Computed values

1. SiHCl₃ adsorbate on Cu(111): r²SCAN+rVV10//rev-vdW-DF2 (remark: the same calculation in rev-vdW-DF2 missed its lab check) adsorption energy E_ads (negative = bound) -0.50 eV, formation energy taking HCl(g), SiH₄(g) and H₂(g) as reference states -3.04 eV
2. BCl₃ adsorbate on Ir(111): r²SCAN+rVV10//rev-vdW-DF2 (remark: the same calculation in rev-vdW-DF2 missed its lab check) adsorption energy E_ads (negative = bound) -1.58 eV, formation energy taking HCl(g), BH₃(g) and H₂(g) as reference states -3.99 eV
3. NH₃ on hydroxylated α-Al₂O₃ (0001) with 5.1 on-top OH and 5.1 bridging OH groups per nm², coverage 0.73 per nm², intact: HSE06-D3//r²SCAN+rVV10 (remark: not checked against measurements; at best metastable, as a reacted form is lower in r2SCAN+rVV10; a bond of the surface opens) adsorption energy (negative if bound) -1.09 eV
4. O₂ over fluorinated rutile TiO₂(110) bearing F at 5.2 nm⁻² in terminal and 5.2 nm⁻² in bridging sites, coverage 0.87 per nm², intact: r²SCAN+rVV10 (remark: not checked against measurements; depends on the slab's thickness; the surface is metastable, as it has a lower form) adsorption energy (negative if bound) -0.13 eV
5. SiMe2(NMe2)2 adsorbed on dried amorphous SiO2, with strained, exposed Si and 1.4 free OH per nm², coverage 0.69 per nm², intact: HSE06-D3//r²SCAN+rVV10 (remark: the same calculation in r2SCAN+rVV10 missed its lab check; one small patch, and a learned potential made the glass; the surface is metastable, as it has a lower form) adsorption energy (negative if bound) -1.87 eV
6. SiH2(NEt2)2 adsorbed on hydroxylated monoclinic HfO2(-111), with 2.3 terminal OH and 2.3 bridging OH per nm², coverage 0.57 per nm², intact: r²SCAN+rVV10 (remark: not checked against measurements) adsorption energy (negative if bound) -1.46 eV
7. AlH2(Me-amd) adsorbed on Al-terminated RuAl(100), Me-amd: N,N'-dimethylacetamidinate: rev-vdW-DF2 (remark: this method missed its lab check) adsorption energy E_ads (negative = bound) -2.48 eV, formation energy (reference phases: Al(s), CH₄(g), NH₃(g), H₂(g)) 1.62 eV
8. Al(CH3CH(CH2)CH3)2(CH2CHCH2) adsorbed on Al/Ir-terminated IrAl(110): RPBE//rev-vdW-DF2 (remark: the same calculation in rev-vdW-DF2 missed its lab check; a pose with a barely broken bond is lower; some starts fell apart, so it may be short-lived) adsorption energy E_ads (negative = bound) -0.46 eV, energy of formation from Al(s), CH₄(g) and H₂(g) 9.67 eV
9. GeH₄ on a clean silicon (100) surface, p(2×2) reconstruction with asymmetric (buckled) dimers, coverage 0.85 per nm², intact: RPBE-D3//r²SCAN+rVV10 (remark: the same calculation in r2SCAN+rVV10 missed its lab check; at best metastable, as a reacted form is lower in r2SCAN+rVV10) adsorption energy (negative if bound) -0.33 eV
10. SiHCl3 adsorbed on bare amorphous InGaZnO4, coverage 0.86 per nm², intact: r²SCAN+rVV10 (remark: not checked against measurements; partly dissociated, with a bond stretched by over 18%; one small patch, and a learned potential made the glass; at best metastable, as a reacted form is lower in r2SCAN+rVV10) adsorption energy (negative if bound) -1.42 eV
11. Mo(CO)6 adsorbed on Mo(110) precovered with 4.6 O per nm², 1.75 nm² cell: RPBE//rev-vdW-DF2 (remark: the same calculation in rev-vdW-DF2 missed its lab check on clean surfaces) adsorption energy E_ads (negative = bound) -1.65 eV, adsorption energy penalty vs. the clean surface (positive = weaker binding) 0.40 eV
12. BCl₃ on 4H-polytype SiC(0001) whose top Si atoms each carry one OH, coverage 1.02 per nm², intact: RPBE-D3//r²SCAN+rVV10 (remark: not checked against measurements; an idealized termination) adsorption energy (negative if bound) -0.32 eV